Simulation summary

| Crystal | System | Theory | Ta-Cl distance [Å] |
|---|---|---|---|
| gaseous TaCl⁻ | quartet, anion of: tantalum monochloride | ωB97X-D3(BJ) | 2.431 |